First-principles data

compound	symmetry	system	theory	hole effective mass m_h* harmonically averaged over directions [m_e]
rhombohedral Ga2B2P3Sb	#160	+4.5% (0001) biaxial strain, out-of-plane dimension fixed	TASK	0.188